Simulation summary

PBE predicts that LaYSc$_2$O$_6$ in Pm (3 GPa) (remark: doubtful) has a hole mass (harmonic mean over directions) of 2.295 m_e.
r²SCAN predicts that Ca$_3$VO$_4$ in Pm$\bar{3}$m has a hole mass (harmonic mean over directions) of 3.942 m_e and a largest spin moment on one atom of 2.336 μB.
PBEsol predicts that rhombohedral BaTiO$_3$ ([0001] axis strained uniaxially by +1.5%) (remark: doubtful) has a hole mass (harmonic mean over directions) of 1.179 m_e.
PBE gives YScGaN$_3$ in C2/m a hole mass (harmonic mean over directions) of 0.429 m_e.
PBE+D3(BJ) gives ordered Cd$_{0.5}$Hg$_{0.5}$BrI in P$\bar{4}$m2 (remark: doubtful) a hole mass (harmonic mean over directions) of 0.670 m_e.
PBEsol predicts that LiCu$_3$Al$_4$O$_8$ in C2 (-1% equibiaxial strain in (010)) (remark: doubtful) has a hole mass (harmonic mean over directions) of 5.567 m_e.
r²SCAN predicts that LiLaHfTiO6 in F-43m (remark: doubtful) has a hole mass (harmonic mean over directions) of 1.417 m_e.
r2SCAN+D3(BJ) predicts that CsTlIF$_2$ in Imm2 has a hole mass (harmonic mean over directions) of 0.821 m_e.
PBEsol predicts that CdGeO$_3$ in R$\bar{3}$c (+2% (0001) biaxial strain, out-of-plane dimension fixed) has a hole mass (harmonic mean over directions) of 2.037 m_e, an energy relative to the unstrained cell of 12.07 meV/atom and a mean in-plane stress, positive in tension of 9.325 GPa.
LDA gives Ga3PAs2 in P3m1 a hole mass (harmonic mean over directions) of 0.129 m_e.
r2SCAN+D4 gives In4Se3S in P3m1 a hole mass (harmonic mean over directions) of 0.266 m_e.
BLYP gives ordered Sn$_{0.75}$Si$_{0.25}$O$_2$ in Cmmm a hole mass (harmonic mean over directions) of 1.616 m_e.
rVV10 gives AlB2N2P in Amm2 (remark: doubtful) a hole mass (harmonic mean over directions) of 0.763 m_e.
r²SCAN gives GeBi$_3$SbS$_7$ in P3m1 (remark: doubtful) a hole mass (harmonic mean over directions) of 0.663 m_e.
PBEsol gives a 2D slab of PbSe (isotropic in-plane strain of +1%) a hole mass (harmonic mean over directions) of 0.123 m_e, an energy relative to the unstrained cell of 2.219 meV/atom and a mean in-plane stress, positive in tension of 0.797 N/m.
LAK predicts that MgHfSi$_2$O$_7$ in C2 ([010] axis strained uniaxially by +3%) (remark: doubtful) has a hole mass (harmonic mean over directions) of 2.805 m_e.
PBE predicts that ordered Ga$_{1.5}$Al$_{0.5}$O$_3$ in R3 has a hole mass (harmonic mean over directions) of 1.512 m_e.
MS2 predicts that ordered ScGa$_{0.5}$Al$_{0.5}$O$_3$ in R3 (-3% equibiaxial strain in (0001)) (remark: doubtful) has a hole mass (harmonic mean over directions) of 3.944 m_e.
PBEsol gives Ga6PAs5 in P3m1 (+1.2% biaxial strain in the (10-10) plane) a hole mass (harmonic mean over directions) of 0.081 m_e, an energy relative to the unstrained cell of 2.814 meV/atom and a mean in-plane stress, positive in tension of 1.796 GPa.
LDA predicts that Sn$_2$OF$_2$ in C2/m (+1% equibiaxial strain in (001)) (remark: doubtful: the k-points may have missed a band edge, or a crossing of bands) has a hole mass (harmonic mean over directions) of 1.020 m_e.
LDA predicts that Cs$_2$FeCdSi$_6$N$_6$ in Fm$\bar{3}$m has a hole mass (harmonic mean over directions) of 0.652 m_e.
PBEsol gives ordered In$_{0.4}$Ga$_{0.6}$P in R3m (-2.25% (0001) biaxial strain, out-of-plane dimension fixed) a hole mass (harmonic mean over directions) of 0.213 m_e, an energy relative to the unstrained cell of 13.55 meV/atom and a mean in-plane stress, positive in tension of -4.526 GPa.
r²SCAN gives NaCl-type RbBr (+2% (001) biaxial strain, out-of-plane dimension fixed) a hole mass (harmonic mean over directions) of 1.502 m_e.
PBEsol predicts that Y2Ga3N5 in R-3m has a hole mass (harmonic mean over directions) of 0.655 m_e.
r²SCAN gives ordered In$_{0.625}$Al$_{0.375}$N in C2/m (+1% equibiaxial strain in (010)) a hole mass (harmonic mean over directions) of 0.701 m_e, an energy relative to the unstrained cell of 2.907 meV/atom and a mean in-plane stress, positive in tension of 4.423 GPa.
r²SCAN gives TiSnS4 in P3m1 (remark: doubtful) a hole mass (harmonic mean over directions) of 0.283 m_e.
LAK gives SnCP$_2$H$_5$I$_3$ in Amm2 a hole mass (harmonic mean over directions) of 0.787 m_e.
PBE+U gives ordered PbZr$_{0.5}$Ti$_{0.5}$O$_3$ in Amm2 (-1.5% equibiaxial strain in (001)) (remark: doubtful) a hole mass (harmonic mean over directions) of 0.618 m_e.
PBE predicts that Pd3Nb2Se8 in Pbam (remark: doubtful) has a hole mass (harmonic mean over directions) of 0.819 m_e.
PBE predicts that PX-phase PbTiO$_3$ ([110] axis strained uniaxially by +2%) has a hole mass (harmonic mean over directions) of 1.204 m_e, an energy relative to the unstrained cell of 1.027 meV/atom and a uniaxial stress, positive in tension of 1.284 GPa.
PBE predicts that Li$_2$TeO$_4$ in Cmcm (remark: doubtful) has a hole mass (harmonic mean over directions) of 2.263 m_e.
rSCAN gives La5AlO9 in P3m1 (remark: doubtful) a hole mass (harmonic mean over directions) of 7.511 m_e.